eulytite (bismuth orthosilicate) was studied in r²SCAN, where its shear modulus equals 56 GPa and its E equals 130 GPa.